initially bare GaN(10-10), after replacing 1.0 N per nm² by 3 F each, 0.99 nm² cell; r2SCAN+rVV10 (remark: from a provisional projection); mean F-Ga ICOHP (added F bonded to 1 Ga): -7.25 eV; mean F-Ga bond order ICOBI (added F bonded to 1 Ga): 0.69